DFT results

* tetragonal intermetallic Sc$_{3}$Pd$_{2}$Zn in P4/mmm, #123, (110) face, slab thickness = 4.7 Å: PBEsol (remark: doubtful) density of states within about 0.2 eV of the Fermi level 0.911 states/eV per atom
* monoclinic SnSeTe in C2/m, #12, (110) face, slab thickness = 11.4 Å: r2SCAN density of states within about 0.2 eV of the Fermi level 0.309 states/eV per atom
* L10 NiCo, (110) face, slab thickness = 8.6 Å: r²SCAN+SOC density of states within about 0.2 eV of the Fermi level 0.838 states/eV per atom, largest spin moment on one atom 2.103 μB, largest orbital moment on one atom, in size 0.084 μB
* hexagonal Y$_{3}$RuGa$_{3}$Ge$_{2}$ (yttrium ruthenium gallium germanide) in P$\bar{6}$2m, #189, (10$\bar{1}$0) face, slab thickness = 6.0 Å: r2SCAN density of states within about 0.2 eV of the Fermi level 0.592 states/eV per atom
* tetragonal YNiP$_{2}$ (yttrium nickel phosphide) in I$\bar{4}$m2, #119, (100) face, slab thickness = 3.8 Å: r2SCAN density of states within about 0.2 eV of the Fermi level 0.423 states/eV per atom
* rhombohedral intermetallic PtAg in R$\bar{3}$m, #166, (10$\bar{1}$1) face, slab thickness = 4.8 Å: HSEsol density of states within about 0.2 eV of the Fermi level 0.601 states/eV per atom
* tetragonal YMnFeSi$_{2}$ (yttrium manganese iron silicide) in I$\bar{4}$m2, #119, (100) face, slab thickness = 7.7 Å: mBEEF density of states within about 0.2 eV of the Fermi level 0.503 states/eV per atom, spin polarisation near the Fermi level -3.92 %, largest spin moment on one atom 3.517 μB
* Ir3PtAl4 in P4/mmm: PBEsol density of states within about 0.2 eV of the Fermi level 0.193 states/eV per atom, shear modulus (Hill average) 100.5 GPa, Young's modulus (Hill average) 263.3 GPa, elastic constant C11 413.5 GPa, elastic constant C12 115.7 GPa, elastic constant C13 193.0 GPa